According to LAK on r2SCAN geometries, an O atom (bonded to 1 In, 1 Ga and 2 Zn; 3.69 Å from the defect) at an O vacancy holding two H (charge 0; as two H on metals; the missing O was bonded to 2 In and 2 Ga; nearest metals Ga at 1.8 Å, In at 2.1 Å, Ga at 2.4 Å, In at 2.5 Å and In at 3.6 Å) in amorphous InGaZnO4 (cooled at 270 K/ps) (remark: such values missed their lab check; a learned potential made the glass) has a quadrupole coupling C_Q of ¹⁷O of 2.58 MHz.